## alpha-Al2O3 [R-3c], P on Al's site, charge +1, spin 1/2, about C3 symmetry, nucleus: Al with 6 O at 1.82 to 2.11 Å, 3.42 Å from the atom with the most spin, mean of 3 alike
r2SCAN on HSE06 geometries results
remark: this charge is never the stable one; the isotropic part lacks core polarization
isotropic component of the aluminum-27 hyperfine interaction: 5.84 MHz
axial part b of the aluminum-27 hyperfine interaction (A∥ = A_iso + 2b): 0.77 MHz

## AlN (aluminum nitride), Ge(N), charge +1, spin 1, about Cs symmetry, nucleus: Al with 4 N at 1.86 to 2.28 Å and 1 Ge at 2.42 Å, 2.42 Å from the atom with the most spin
r2SCAN on HSE06 geometries results
remark: the isotropic part lacks core polarization
isotropic component of the aluminum-27 hyperfine interaction: -4.41 MHz
axial part b of the aluminum-27 hyperfine interaction (A∥ = A_iso + 2b): 6.46 MHz